First-principles data

Calculations on Cu1 La1 Sn2 (No. 63) with DFT (r2SCAN) yield a calculated density of 7.46 g/cc, a formation energy with respect to competing phases of -1 meV atom⁻¹, a cohesion energy of 4.19 eV/atom and a total density of states (TDOS) at EF of 0.25 per eV per atom. With DFT (r2SCAN), we obtain for CaO6 (Ccce) a maximum local magnetic moment of 0.32 μ_B, a magnetisation μ0M of 0.00 T and an energetic preference for ferromagnetism over the lowest-lying alternative ordering of -3.3 meV per magnetic atom.